{"formula": "amorphous indium-gallium oxide (1:1 In:Ga)", "case": "Ga atom (bonded to 4 O; 3.70 Å from the defect) at an O vacancy (charge 0; the missing O was bonded to 3 Ga; nearest metals Ga at 1.4 Å, Ga at 1.9 Å, Ga at 2.3 Å, In at 3.4 Å and Ga at 3.7 Å)", "xc": "LAK on r2SCAN geometries", "remark": "such values missed their lab check; a learned potential made the glass", "⁷¹Ga C_Q [MHz]": 13.5}